DFT results

compound; system; method; remark; segregation energy relative to a substitutional site in bulk Rh (negative = favorable segregation) [eV]
Ge at the fcc Rh Σ5 (310)[001] symmetric tilt GB; Rh substitutional site, 1.8 Å off the boundary plane, 1 solute/0.91 nm²; DFT-r2SCAN; this method missed its lab check; -0.60